| crystal | symmetry | case | functional | remark | strain normal to the (0001) plane [%] |
|---|---|---|---|---|---|
| GaAl<sub>3</sub>As<sub>3</sub>Sb | #156 | +1.2% (0001) biaxial strain | hybrid DFT (HSE06) | - | -0.499 |
| AlZn<sub>3</sub> | #166 | -3% (0001) biaxial strain | DFT (r2SCAN) | doubtful: the k-mesh, or the interpolation on it, may be too coarse | 6.000 |
| CdZn<sub>4</sub>Te<sub>5</sub> | #156 | -2% (0001) biaxial strain | DFT (r2SCAN) | - | 1.118 |
| α-quartz SiO<sub>2</sub> | #154 | -1% (0001) biaxial strain | DFT (r2SCAN) | - | 0.251 |
| CdI2-type SiS<sub>2</sub> | - | -1.5% (0001) biaxial strain | HSE06+D3 | - | 0.436 |
| Mg<sub>2</sub>CaBN<sub>3</sub> | #194 | -1.5% (0001) biaxial strain | DFT (r2SCAN) | - | 0.436 |
| Ca<sub>3</sub>Sb<sub>2</sub>S<sub>4</sub>Te<sub>2</sub> | #166 | +0.75% (0001) biaxial strain | r²SCAN+D3(BJ) | - | -0.672 |
| ZnSnF6 | R-3 | +1.5% biaxial strain in the (0001) plane | DFT (r2SCAN) | - | -0.861 |
| Sc<sub>3</sub>In<sub>2</sub>Al<sub>2</sub>N<sub>7</sub> | #166 | -2% (0001) biaxial strain | hybrid DFT (HSE06) | - | 0.802 |
| CaZrN<sub>2</sub> | #166 | -0.5% (0001) biaxial strain | DFT (r2SCAN) | - | 0.208 |
| ScTe | #194 | +0.8% (0001) biaxial strain | DFT (r2SCAN) | - | -0.841 |
| Al5As2P3 | R3m | +0.75% biaxial strain in the (0001) plane | DFT (r2SCAN) | - | -0.368 |
| BaIrPdO<sub>6</sub> | #149 | -1.6% (0001) biaxial strain | DFT (r2SCAN) | - | 1.804 |
| PtPbBiO<sub>6</sub> | #149 | -1.2% (0001) biaxial strain | DFT (r2SCAN) | - | 1.788 |
| GeSb2Te4 | R3m | -2% biaxial strain in the (0001) plane | r²SCAN+rVV10 | - | 1.590 |
| GeAs2Te4 | R-3m | -1.2% biaxial strain in the (0001) plane | r²SCAN+rVV10 | - | 1.308 |